Simulation summary

crystal & case & functional & remark & ¹⁷O C_Q [MHz] \\
\hline
a-InGaZnO4 (low density, 5.53 g/cc) & O atom (bonded to 1 Ga and 2 Zn; 3.39 Å from the defect) at an O vacancy (charge 0; the missing O was bonded to 2 In and 1 Ga; nearest metals Ga at 1.8 Å, In at 1.8 Å, In at 2.7 Å, Ga at 2.9 Å and Zn at 3.3 Å) & LAK on r2SCAN geometries & such values missed their lab check; a learned potential made the glass & 4.29 \\